Mn₃CoH₅ in C2/c / r2SCAN meta-GGA / ΔEf: 0.0 eV atom⁻¹
hexagonal YAlO3 in P63/mmc / r2SCAN meta-GGA / mass density: 4.63 g/cm^3 / formation energy ΔEcp relative to the most competing phases: 113 meV/atom / energy of cohesion: 6.77 eV atom⁻¹ [expt.: YAlO3 (perovskite, Pnma): density = 5.35 g/cm³ (from unit-cell volume)]
Cs₂O₂ in Immm / r2SCAN meta-GGA / theoretical band gap: 2.1 eV
KMn₄AsS₃ in Amm2 / r2SCANh / theoretical direct band gap: 2.30 eV / mass density: 3.01 g/cm^3
LaCrN2 in P4/mmm / DFT (PBE) / total magnetic moment per atom: 0.0 μB per atom
CaZrAsN in P4/nmm / r2SCAN meta-GGA / ΔEf: -1.0 eV atom⁻¹
Rb₃Mn₂OsH₉ in R-3m / r2SCAN with spin-orbit coupling in second variation / μ_orb of the most magnetic atom (r2SCAN): 0.027 Bohr magnetons
γ-CuBr in F-43m / rev-vdW-DF2 / mass density: 5.21 g/cm^3 / formation energy ΔEcp relative to the most competing phases: 49 meV/atom [expt.: density = 5.05 g/cm³]